First-principles data

Within GGA-PBEsol, a (10$\bar{1}$4)-oriented BaPt$_{2}$Au surface (R$\bar{3}$m) is found to have a work function of 3.7 eV. Within r2SCAN+rVV10, a (1 0 $\bar{3}$)-oriented ZrTiS$_{6}$ surface (Pm) is found to have a surface energy of 0.3 J/m2.